DFT results

Within r2SCAN, CdGa2O6Te (C2/c, #15) is found to have an energy above the hull (EAH) of 60 meV per atom, an E_coh per atom of 4.21 eV/atom, a density of 6.02 g/cm^3 and a formation enthalpy with spin-orbit coupling of -1.596 eV/atom.

Na2Al(CO3)(PO4) (P21/m) was studied in r2SCAN, where its energy above the hull (EAH) equals 8 meV per atom, its E_coh per atom equals 5.44 eV/atom and its density equals 2.65 g/cm^3.